{"compound": "initially bare Ni(111), after adsorbing 19.2 Cl per nm²", "system": "reaction 1/2 Cl2(g) → Cl(surface), 0.62 nm² cell", "method": "RPBE//r²SCAN+rVV10", "remark": "r2SCAN+rVV10 missed its lab check; a lower structure may exist; a rebuilt layer, which a real surface needn't reach; its electronic state is in doubt", "ΔE_r averaged over coverage from 0 to this value [eV]": -0.81, "incremental reaction energy, averaged from 14.4 per nm² up to this coverage [eV]": -0.69}
{"compound": "β-Si3N4(0001) with 5.3 HF/nm² adsorbed on a surface initially bearing 6.0 F/nm² and 6.0 NH/nm²", "system": "reaction HF(g) → HF(surface, split or whole), in-plane supercell area: 1.50 nm2", "method": "RPA@PBEsol//r²SCAN+rVV10", "remark": "not checked against measurements; a rebuilt layer, which a real surface needn't reach", "ΔE_r averaged over coverage from 0 to this value [eV]": -0.83}
{"compound": "bare Mo(110) following fluorine adsorption, 7.2 × 10¹⁴ cm⁻² F added", "system": "reaction F(g) → F(surface), in-plane supercell area: 0.84 nm2", "method": "RPBE//r²SCAN+rVV10", "remark": "r2SCAN+rVV10 missed its lab check", "ΔE_r averaged over coverage from 0 to this value [eV]": -4.67}
{"compound": "H adsorbed on clean NiAl(110), coverage 26.0 nm⁻²", "system": "reaction 1/2 H2(g) → H(surface), in-plane supercell area: 0.92 nm2", "method": "r²SCAN+rVV10", "remark": "this method missed its lab check; a rebuilt layer, which a real surface needn't reach", "ΔE_r averaged over coverage from 0 to this value [eV]": -0.04, "incremental reaction energy, averaged from 17.3 per nm² up to this coverage [eV]": 0.32}